{"compound": "(10-10) LaPd2Ga surface", "space_group": "P63/mmc, #194", "system": "thickness t = 11.4 Å", "method": "HISS", "near-Fermi-level density of states (DOS, window half-width ≈ 0.2 eV) [states/eV per atom]": 0.479}